tetragonal Ti₃Cu₅Al₂ (No. 123); SevenNet-0 (machine-learned potential); lowest optical-branch frequency at the BZ center (negative for an imaginary mode) 49.15 cm-1
B4 magnesium selenide, -0.75% strain applied along the [11̄00] axis; PET-MAD-S 1.6 (machine-learned potential); volume 26.3 Å3/atom
tetragonal Y₂CoNi₄Si₃ (No. 115), +2% strain along [100], no Poisson relaxation; DFT-r2SCAN; density of electronic states g(E) within roughly 0.2 eV on either side of the Fermi level 0.637 states/eV per atom; electron spin polarization in an energy window around E_F -11.18 %; largest atomic spin magnetic moment 1.951 μ_B; energy relative to the unstrained structure 4.301 meV atom⁻¹; uniaxial stress (+ tensile, − compressive) 4.805 GPa
cubic PtSTe (No. 216); DFT-PBEsol; volume 24.7 Å3/atom
orthorhombic Cu₂CrGeSe₄ (No. 31); GAM; calculated electronic band gap 0.00 eV
trigonal YScAu₂Si₂ (No. 156); PET-MAD-S 1.6 (machine-learned potential); lowest optical-branch frequency at the BZ center (negative for an imaginary mode) 73.80 cm-1
rhombohedral TlFeF₆ (No. 148); DFT (LDA) (remark: doubtful: it includes the strain energy of another functional's geometry); E_f -2.08 eV/atom
Ba2RhPdSn4 (Amm2), +1.5% biaxial strain in the (100) plane; DFT-PBEsol; volume 26.7 Å3/atom
cubic zinc diarsenide (No. 205); PBEsol+D3(BJ) (remark: doubtful: it includes the strain energy of another functional's geometry); ΔE relative to P3̄m1 54.78 meV atom⁻¹
Mo2WPt6Cu3 (Cmmm), +2% biaxial strain in the (001) plane, other dimensions held; r2SCAN+SOC; density of electronic states g(E) within roughly 0.4 eV on either side of the Fermi level 0.543 states/eV per atom
rhombohedral CrBiTe₂ (No. 166); PBEsol+DMFT; max. long-lived d moment (PM state) 3.140 μ_B; instantaneous d-shell moment (maximum over sites) 3.387 μ_B
hexagonal HgZnTe₂ (No. 186); DFT (LDA); E_f -0.26 eV/atom